sublimation Al2(C2H6NO)2(Et)4(s) → Al2(C2H6NO)2(Et)4(g) (C2H6NO has SMILES NCC[O-]), molecular crystal, space group P21/c, 2 formula units per primitive cell by r2SCAN-D4//rev-vdW-DF2 (remark: the same calculation in rev-vdW-DF2 missed its lab check on differences between like compounds) → magnitude of the static lattice energy (vibrations neglected) 146.8 kJ/mol, enthalpy of sublimation at 298 K 142.2 kJ/mol, D4 London dispersion contribution to the sublimation energy (no vibrations) 71.0 kJ/mol
solid C2H8OSi (SMILES COC[SiH3]), molecular crystal, space group Pna21, 8 formula units per primitive cell by PBE0-D4//rev-vdW-DF2 (remark: the same calculation in rev-vdW-DF2 missed its lab check on differences between like compounds) → magnitude of the static lattice energy (vibrations neglected) 44.9 kJ/mol, molar enthalpy of sublimation at T = 298 K, taken as the electronic sublimation energy minus 2RT 40.0 kJ/mol, D4 London dispersion contribution to the sublimation energy (no vibrations) 43.9 kJ/mol
solid In(C15H27P2) (C15H27P2 has SMILES CC(C)(C)c1pc(C(C)(C)C)c(C(C)(C)C)[p-]1), molecular crystal, space group P-1, 2 formula units per primitive cell, an ordered model of a disordered crystal by r2SCAN-D4//rev-vdW-DF2 (remark: the same calculation in rev-vdW-DF2 missed its lab check on differences between like compounds) → magnitude of the static lattice energy (vibrations neglected) 109.2 kJ/mol, molar enthalpy of sublimation at T = 298 K, taken as the electronic sublimation energy minus 2RT 104.3 kJ/mol, D4 London dispersion contribution to the sublimation energy (no vibrations) 77.4 kJ/mol
solid C8H18Ge2 (SMILES [CH3][Ge]([CH3])([CH3])[C]#[C][Ge]([CH3])([CH3])[CH3]), molecular crystal, space group P21/c, 2 formula units per primitive cell, hypothetical packing copied from the Si analogue by rev-vdW-DF2 (remark: this method missed its lab check on differences between like compounds; this functional's sublimation energies depend on the pseudopotentials) → magnitude of the static lattice energy (vibrations neglected) 82.0 kJ/mol, enthalpy of sublimation at 298 K 75.5 kJ/mol, static sublimation energy without molecular relaxation 84.0 kJ/mol, negative of the intramolecular strain energy in the crystal -2.0 kJ/mol
solid Mo(C4H6F3O)4O (C4H6F3O has SMILES CC(C)([O-])C(F)(F)F), molecular crystal, space group P-1, hypothetical packing copied from the W analogue by r2SCAN+rVV10//rev-vdW-DF2 (remark: the same calculation in rev-vdW-DF2 missed its lab check on differences between like compounds) → magnitude of the static lattice energy (vibrations neglected) 142.0 kJ/mol, enthalpy of sublimation at 298 K 137.6 kJ/mol
sublimation Ga2(C8H18As)2(Et)4(s) → Ga2(C8H18As)2(Et)4(g) (C8H18As has SMILES CC(C)(C)[As-]C(C)(C)C), molecular crystal, space group P2/c, 2 formula units per primitive cell, hypothetical packing copied from the In analogue by r2SCAN-D4//rev-vdW-DF2 (remark: the same calculation in rev-vdW-DF2 missed its lab check on differences between like compounds) → magnitude of the static lattice energy (vibrations neglected) 135.3 kJ/mol, enthalpy of sublimation at 298 K 132.4 kJ/mol, D4 London dispersion contribution to the sublimation energy (no vibrations) 100.6 kJ/mol
sublimation 1/2 Ti2(OiPr)4Cl4(s) → TiC6Cl2H14O2(g), molecular crystal, space group P21/c, 2 formula units per primitive cell by r2SCAN+rVV10//rev-vdW-DF2 (remark: the same calculation in rev-vdW-DF2 missed its lab check on differences between like compounds) → magnitude of the static lattice energy (vibrations neglected) 119.9 kJ/mol, enthalpy of sublimation at 298 K 114.7 kJ/mol
sublimation Ta2(NEt2)4Cl6(s) → Ta2(NEt2)4Cl6(g), molecular crystal, space group P-1, 2 formula units per primitive cell by rev-vdW-DF2 (remark: this method missed its lab check on differences between like compounds; this functional's sublimation energies depend on the pseudopotentials) → magnitude of the static lattice energy (vibrations neglected) 181.5 kJ/mol, molar enthalpy of sublimation at T = 298 K, taken as the electronic sublimation energy minus 2RT 176.5 kJ/mol, static sublimation energy without molecular relaxation 193.6 kJ/mol, negative of the intramolecular strain energy in the crystal -12.1 kJ/mol
solid C8H22Cl2Ge3N2 (SMILES [CH3][Ge]([CH3])([CH3])[N]1CC[N]([Ge]([CH3])([CH3])[CH3])[Ge]1([Cl])[Cl]), molecular crystal, space group Pbcn, 4 formula units per primitive cell, hypothetical packing copied from the Si analogue by rev-vdW-DF2 (remark: this method missed its lab check on differences between like compounds; this functional's sublimation energies depend on the pseudopotentials) → magnitude of the static lattice energy (vibrations neglected) 106.7 kJ/mol, molar enthalpy of sublimation at T = 298 K, taken as the electronic sublimation energy minus 2RT 101.8 kJ/mol, static sublimation energy without molecular relaxation 112.6 kJ/mol, negative of the intramolecular strain energy in the crystal -5.9 kJ/mol
bulk solid Cr(CO)6, molecular crystal, space group Pnma, 4 formula units per primitive cell by r2SCAN-D4//rev-vdW-DF2 (remark: the same calculation in rev-vdW-DF2 missed its lab check on differences between like compounds) → magnitude of the static lattice energy (vibrations neglected) 76.2 kJ/mol, enthalpy of sublimation at 298 K 71.4 kJ/mol, D4 London dispersion contribution to the sublimation energy (no vibrations) 42.3 kJ/mol
solid Ta(C5Me5)(C7H7) (C7H7 has SMILES C1=CC=C[CH-]C=C1), molecular crystal, space group Pnma, 4 formula units per primitive cell, an ordered model of a disordered crystal by rev-vdW-DF2 (remark: this method missed its lab check on differences between like compounds; this functional's sublimation energies depend on the pseudopotentials) → magnitude of the static lattice energy (vibrations neglected) 114.2 kJ/mol, molar enthalpy of sublimation at T = 298 K, taken as the electronic sublimation energy minus 2RT 109.2 kJ/mol, static sublimation energy without molecular relaxation 118.1 kJ/mol, negative of the intramolecular strain energy in the crystal -4.0 kJ/mol
solid Sc(C5HMe4)2(BH4) (C5HMe4 has SMILES Cc1c(C)c(C)[cH-]c1C), molecular crystal, space group P21/c, 4 formula units per primitive cell by PBE0-D4//rev-vdW-DF2 (remark: the same calculation in rev-vdW-DF2 missed its lab check on differences between like compounds) → magnitude of the static lattice energy (vibrations neglected) 111.2 kJ/mol, molar enthalpy of sublimation at T = 298 K, taken as the electronic sublimation energy minus 2RT 106.2 kJ/mol, D4 London dispersion contribution to the sublimation energy (no vibrations) 118.8 kJ/mol
bulk solid IrF6, molecular crystal, space group Pnma, 4 formula units per primitive cell by r2SCAN-D4//rev-vdW-DF2 (remark: the same calculation in rev-vdW-DF2 missed its lab check on differences between like compounds) → magnitude of the static lattice energy (vibrations neglected) 44.1 kJ/mol, enthalpy of sublimation at 298 K 39.1 kJ/mol, D4 London dispersion contribution to the sublimation energy (no vibrations) 21.7 kJ/mol
solid Ga(thf)Cl3, molecular crystal, space group P21/m, 2 formula units per primitive cell by rev-vdW-DF2 (remark: this method missed its lab check on differences between like compounds; this functional's sublimation energies depend on the pseudopotentials) → magnitude of the static lattice energy (vibrations neglected) 94.7 kJ/mol, enthalpy of sublimation at 298 K 89.6 kJ/mol, static sublimation energy without molecular relaxation 104.0 kJ/mol, negative of the intramolecular strain energy in the crystal -9.2 kJ/mol
sublimation 1/2 Ga2(C2H6NO)2(Me)4(s) → GaC4H12NO(g) (C2H6NO has SMILES CN(C)[O-]), molecular crystal, space group P21/c, 2 formula units per primitive cell by r2SCAN+rVV10//rev-vdW-DF2 (remark: the same calculation in rev-vdW-DF2 missed its lab check on differences between like compounds) → magnitude of the static lattice energy (vibrations neglected) 139.7 kJ/mol, enthalpy of sublimation at 298 K 131.5 kJ/mol
sublimation 1/2 Sn2(OiPr)2Cl2(s) → SnC3ClH7O(g), molecular crystal, space group P21/c, 2 formula units per primitive cell by r2SCAN+rVV10//rev-vdW-DF2 (remark: the same calculation in rev-vdW-DF2 missed its lab check on differences between like compounds; the molecule's bonding changes as it leaves the crystal) → magnitude of the static lattice energy (vibrations neglected) 162.8 kJ/mol, enthalpy of sublimation at 298 K 157.9 kJ/mol
solid C8H12Si (SMILES C=C[Si](C=C)(C=C)C=C), molecular crystal, space group Pbca, 8 formula units per primitive cell by r2SCAN-D4//rev-vdW-DF2 (remark: the same calculation in rev-vdW-DF2 missed its lab check on differences between like compounds) → magnitude of the static lattice energy (vibrations neglected) 65.5 kJ/mol, enthalpy of sublimation at 298 K 60.9 kJ/mol, D4 London dispersion contribution to the sublimation energy (no vibrations) 42.0 kJ/mol
sublimation 1/2 In2(C7H13N2)2(Me)4(s) → InC9H19N2(g) (C7H13N2 has SMILES CC(C)[N-]C1=NCCC1), molecular crystal, space group P21/c, 2 formula units per primitive cell, hypothetical packing copied from the Al analogue by r2SCAN-D4//rev-vdW-DF2 (remark: the same calculation in rev-vdW-DF2 missed its lab check on differences between like compounds; the real compound may be bridged, and far less volatile) → magnitude of the static lattice energy (vibrations neglected) 109.0 kJ/mol, molar enthalpy of sublimation at T = 298 K, taken as the electronic sublimation energy minus 2RT 104.0 kJ/mol
solid Ga(C9H19N)(C3HF6O)3 (C9H19N has SMILES CC1(C)CCCC(C)(C)N1, C3HF6O has SMILES [O-]C(C(F)(F)F)C(F)(F)F), molecular crystal, space group P21/c, 4 formula units per primitive cell, hypothetical packing copied from the In analogue by PBE0-D4//rev-vdW-DF2 (remark: the same calculation in rev-vdW-DF2 missed its lab check on differences between like compounds) → magnitude of the static lattice energy (vibrations neglected) 111.9 kJ/mol, molar enthalpy of sublimation at T = 298 K, taken as the electronic sublimation energy minus 2RT 106.9 kJ/mol, D4 London dispersion contribution to the sublimation energy (no vibrations) 112.9 kJ/mol
solid Zn4(C4H10NO)3(OMe)(Me)4 (C4H10NO has SMILES CCN([O-])CC), molecular crystal, space group R3, 1 formula unit per primitive cell by r2SCAN-D4//rev-vdW-DF2 (remark: the same calculation in rev-vdW-DF2 missed its lab check on differences between like compounds) → magnitude of the static lattice energy (vibrations neglected) 128.3 kJ/mol, enthalpy of sublimation at 298 K 125.0 kJ/mol, D4 London dispersion contribution to the sublimation energy (no vibrations) 90.0 kJ/mol
solid Ti(C5Me5)(C5H12NO)(Me)2 (C5H12NO has SMILES CN([O-])C(C)(C)C), molecular crystal, space group P21/c, 4 formula units per primitive cell by rev-vdW-DF2 (remark: this method missed its lab check on differences between like compounds; this functional's sublimation energies depend on the pseudopotentials) → magnitude of the static lattice energy (vibrations neglected) 119.4 kJ/mol, molar enthalpy of sublimation at T = 298 K, taken as the electronic sublimation energy minus 2RT 114.5 kJ/mol, static sublimation energy without molecular relaxation 124.5 kJ/mol, negative of the intramolecular strain energy in the crystal -5.0 kJ/mol
solid Ru(C12H27P)2(C3H5O3)2(CO)2 (C12H27P has SMILES CCCCP(CCCC)CCCC, C3H5O3 has SMILES COCC(=O)[O-]), molecular crystal, space group C2/c, 2 formula units per primitive cell by PBE0-D4//rev-vdW-DF2 (remark: the same calculation in rev-vdW-DF2 missed its lab check on differences between like compounds) → magnitude of the static lattice energy (vibrations neglected) 187.5 kJ/mol, molar enthalpy of sublimation at T = 298 K, taken as the electronic sublimation energy minus 2RT 182.5 kJ/mol, D4 London dispersion contribution to the sublimation energy (no vibrations) 198.4 kJ/mol
solid-phase W(C2HF6P)(CO)5 (with C2HF6P given by the SMILES FC(F)(F)PC(F)(F)F), molecular crystal, space group P-1, 2 formula units per primitive cell by PBE0-D4//rev-vdW-DF2 (remark: the same calculation in rev-vdW-DF2 missed its lab check on differences between like compounds) → magnitude of the static lattice energy (vibrations neglected) 88.2 kJ/mol, enthalpy of sublimation at 298 K 82.7 kJ/mol, D4 London dispersion contribution to the sublimation energy (no vibrations) 92.6 kJ/mol
the sublimation In(C4H7)3(s) → In(C4H7)3(g) (C4H7 has SMILES C=C([CH2-])C), chain structure, space group P21/c, 4 formula units per primitive cell by rev-vdW-DF2 (remark: this method missed its lab check on differences between like compounds; this functional's sublimation energies depend on the pseudopotentials) → magnitude of the static lattice energy (vibrations neglected) 147.6 kJ/mol, molar enthalpy of sublimation at T = 298 K, taken as the electronic sublimation energy minus 2RT 142.7 kJ/mol